Calculated properties

SevenNet-l3i5+D3(BJ) (machine-learned potential) predicts that Ba2CaB2SeS5 in Cm, no. 8 has an atomic volume of 24.0 A^3/atom.
r²SCAN predicts that KNaCa2Cl2Br4 in Amm2, no. 38 has an E_form of -2.35 eV atom⁻¹.
r²SCAN predicts that BiSeO in I4/mmm, no. 139 (under uniaxial strain of +1% in the [001] direction) has an atomic volume of 20.8 A^3/atom.
r²SCAN predicts that TaCoIrAl in Pmmm, no. 47 (lattice parameters set to TaRuIrAl values) has a lowest optical-branch frequency at the BZ center (negative for an imaginary mode) of 84.33 cm⁻¹.
r²SCAN predicts that Pd4AgAl5 in P4/mmm, no. 123 has a density of 7.619 g/cm^3, an average distance from each atom to its closest neighbor of 2.640 Å, an a of 3.090 Å, a unit cell dimension c of 15.26 Å and a mean distance d_avg of the 8 nearest atoms from the Pd site of 2.641 Å.
MACE-MPA-0+D3(BJ) (machine-learned potential) gives SnSiO4 in Pmmm, no. 47 (remark: without LO-TO splitting) a highest Γ-point phonon frequency of 896 cm⁻¹.
r²SCAN gives Al6P5As in C222, no. 21 (+2.4% axial strain along [010] at fixed cross-section) a strain energy per atom of 4.975 meV atom⁻¹ and an applied uniaxial stress (σ > 0 for tension) of 3.176 GPa.
PET-MAD-S 1.6 (machine-learned potential) predicts that CuAsS2 in Pnma, no. 62 has a lowest optical-branch frequency at the BZ center (negative for an imaginary mode) of 30.14 cm⁻¹, a direction-averaged lattice contribution to the thermal conductivity at 300 K of 2.830 W/m-K and a directionally averaged lattice thermal conductivity at 300 K without isotope scattering of 2.837 W/m-K.